We ran r2SCAN on monoclinic Ca<sub>3</sub>Ga<sub>4</sub>Si<sub>2</sub> [C2/m, No. 12] (-1% [100] uniaxial strain) and found that its mean atomic volume is 22 Å^3/atom.